- In₃Ga₂N₅ (C2/m, no. 12): GW (G0W0 from HSE06) computed band gap 1.60 eV
- Lu₄ZrAg₅ (P4/mmm, no. 123): PET-OMat-S (machine-learned potential) volume 22.1 Å³/atom
- moissanite-6H (SiC), relaxed from P63mc polymorph 1: optB88-vdW (remark: doubtful: it includes the strain energy of another functional's geometry) energy relative to the R3m structure -0.43 meV/atom
- CrTaF₆ (I4/mmm, no. 139): DFT-HSE06 net magnetic moment 0.62 μB/atom
- TaW4MoN6 (P-6m2): DFT-PBEsol formation energy -0.51 eV/atom
- epsilon-TiO, (0001)-plane biaxial strain: +1.5%, cell clamped out of plane: DFT-HSE06 density of states within about 0.2 eV of the Fermi level 0.068 states/eV per atom, energy relative to the unstrained cell 8.165 meV/atom, mean in-plane stress, positive in tension 8.286 GPa
- BeCu₂GeS₄ (I-4, no. 82): PET-OMAD-S+D3(BJ) (machine-learned potential) (remark: without LO-TO splitting) highest zone-center phonon frequency 562 cm-1
- CsNa₂AgO₂ (I4/mmm, no. 139): DFT-PBEsol (remark: without LO-TO splitting) highest zone-center phonon frequency 511 cm-1